{"compound": "BiFeO₂S", "space_group": "P4mm", "method": "GGA-PBE", "remark": "not the ground state", "crystal density [g/cm3]": 6.464, "average nearest-neighbor distance [angstrom]": 2.145, "unit-cell parameter a [angstrom]": 3.843, "cell parameter along the c axis [angstrom]": 5.721, "average nearest-neighbor distance at the 5-coordinate Fe site [angstrom]": 2.085}
{"compound": "Sc₂CuS₃Se", "space_group": "P6̄m2", "system": "+0.75% axial strain in the [112̄0] direction", "method": "LDA", "total magnetic moment per atom [μB/atom]": 0.05}
{"compound": "AsP", "system": "sheet, biaxial in-plane strain ε = -0.75%", "method": "HSE06@PBE", "calculated smallest valence-to-conduction band gap at the same k-point [eV]": 1.247}
{"compound": "Si3Ge2Sn", "space_group": "P3m1", "method": "PW91", "calculated E_g [eV]": 0.00}